According to r2SCAN, rhombohedral AtCsF₂ (R3̄m) has an E_f of -2.04 eV per atom.